## the aqueous cleavage of the Hf-N bond of Hf(NH2)3-NHHf(NH2)3 (a cluster model of a nitrogen-rich nitride of Hf) by F⁻, 3 further explicit waters, etchant at 1 mol/L, a path on which the metal first binds the new group
PBE0-D3(BJ)/SMD//B3LYP-D4 results
remark: this method missed its lab check; the metal has fewer neighbors than in many solids, so may react far more easily than its film; the metal may hold too few waters; ωB97M-V's barriers on metals are below measured ones; forms with a further bridge, which can be much lower, were left out
largest free energy barrier at 25 °C measured from the reactants or any preceding minimum: 33.3 kJ mol⁻¹
base-10 logarithm of the per-bond Eyring rate in s⁻¹ at 25 °C and an etchant concentration of 1 mol L⁻¹: 7.0